First-principles data

triclinic C₁₀H₁₀Br₂N₂ (P-1), P = 1 GPa | rVV10 | average volume per atom 11 Å³/atom
rhombohedral LaSeTeTl (R3m) | DFT (PBEsol) (remark: without LO-TO splitting) | highest-frequency Γ mode without LO–TO splitting 146 cm-1